Calculated properties

SrRhAg2F8 [I-4m2] by PET-OMat-S (machine-learned potential) → volume per atom 14.3 Å^3/atom